compound	case	method	Cr–O interatomic distance (central atom to ligand) [Å]	Cr–H interatomic distance (central atom to ligand) [Å]	Cr–N distance [Å]	angle H-Cr-N [deg]	angle H-Cr-O [deg]	narrowest N–Cr–O angle [deg]
gaseous CrO2H(NMe2)⁻	doublet, anion of: (dimethylamido)hydridodioxochromium	ωB97X-D3(BJ)	1.591	1.599	1.891	99	106	110